* substrate-free HfO<sub>2</sub> film with a thickness of 6 cation layers, cut parallel to the (001) plane of the polar Pca21 crystal, polar axis c, 1×2 cell, with 2 × (OH⁻ added on the positive face and H⁺ added on the negative face) per 52 Å² cell: r2SCAN+rVV10 (remark: not checked against measurements) surface stress along the cell's 5.01 Å edge (positive if tensile) 1.49 N/m, surface stress perpendicular to the cell's 5.01 Å edge (positive if tensile) 1.02 N/m, magnitude of the shear surface stress along the cell's 5.01 Å edge 0.70 N/m